Calculated properties

Crystal, System, Functional, Remark, Result
amorphous InGaZnO4 (cooled at 3 K/ps), "O atom (bonded to 2 Ga and 2 Zn at 1.91 to 2.14 Å), defect-free, quenched sample 7", HSE06 on r2SCAN geometries, such values missed their lab check; a learned potential made the glass, C_Q(¹⁷O) 3.43 MHz
wurtzite GaN, "arsenic on the nitrogen site, charge +1, spin 1/2, about C1 symmetry, nucleus: Ga with 3 N at 1.92 to 1.93 Å and 1 As at 2.29 Å, 2.29 Å from the atom with the most spin", HSE06, -, ⁶⁹Ga quadrupole coupling constant 18.6 MHz; asymmetry parameter η 0.08; spin-up minus spin-down electron count in the atom's Voronoi cell -0.002 electrons; local s-channel spin population (PAW-sphere projection) -0.003 electrons; PAW-sphere p spin population of the atom -0.006 electrons; d-orbital spin population in the atom's PAW sphere 0.004 electrons